DFT results

4H-SiC [P63mc, No. 186], fluorine-oxygen pair (F_C–O_i), 4H polytype, charge +1, Cs symmetry, local vibrational mode: the only one, an asymmetric Si-O-Si stretch by r2SCAN meta-GGA => mode kinetic energy fraction on the defect O 0.72, greater of the fractional contributions to the mode kinetic energy from the 2 Si neighbours 1.64 Å away from the O of the defect 0.09, kinetic energy fraction of the mode localized on the smaller contributor of the 2 Si neighbors at 1.64 Å from the defect O 0.08, inclination to the c axis of the motion of the oxygen atom in the defect 90 deg
Si-I, lithium-oxygen pair (Li_i–O_i), charge +1, Cs symmetry, local vibrational mode: the 4th highest of 4, mostly of atoms other than the defect's O and Li by r2SCAN meta-GGA => mode KE fraction on one Si (2.51 Å from defect Li) 0.38, fractional contribution to the mode kinetic energy from a Si atom in the neighbourhood of the defect 0.24, mode kinetic energy fraction on the defect Li 0.04, mode KE fraction on one Si (1.65 Å from defect O) 0.04